Computed values

Formula; Case; Functional; Remark; Outward kinetic energy left to the NH3 once it has escaped (estimated after a recoil of 4.206 eV) [eV]
non-crystalline Si3N4 with NH2 and NH, rearranged, then with added HCl at an areal density of 3.4 nm⁻²; recoil ejection of NH3 from the surface, NH3 launched as a whole along the outward normal, its N having 1 bond to surface Si and lying 2.00 Å below the outermost atom, 1.16 nm² surface cell, T = 0 K; r2SCAN molecular dynamics; "not checked against measurements; may be off, as the trajectory didn't conserve energy well; a learned potential made the glass"; 0.02